When orthorhombic HfAs₂ in Pnma (after r2SCAN structural relaxation, unit cell with b < a < c) is calculated with DFT (PBEsol), the ρ₀λ product along a (constant mean free path approximation) is 61.2 ×10⁻¹⁶ Ω m², the resistivity–mean free path product for transport along b, constant-λ approximation is 121 ×10⁻¹⁶ Ω m², the ρ₀λ product along c (constant mean free path approximation) is 161 ×10⁻¹⁶ Ω m² and the product of bulk resistivity and electron mean free path ρ0λ (constant λ, conductivity averaged over directions) is 97.5 ×10⁻¹⁶ Ω m².
We ran RPBE on a Co-on-Si substitution in orthorhombic ZrSi₂ in Cmcm (4c Si position, closest atom Si at 2.60 Å) (remark: it's magnetic in only some functionals) and found that its local magnetic moment of the Co defect atom, positive when parallel to the cell's total moment is 0.74 Bohr magnetons.